First-principles data

When monoclinic C4H6N6O3 (C2/c) is calculated with r2SCAN+rVV10 shifted to the HSE06 gap, the refractive index at long wavelengths is 1.81, the electronic permittivity is 3.29, the refractive index at 589 nm is 1.89, the birefringence at long wavelengths is 0.508, the birefringence at 589 nm is 0.621 and the Abbe number is 12.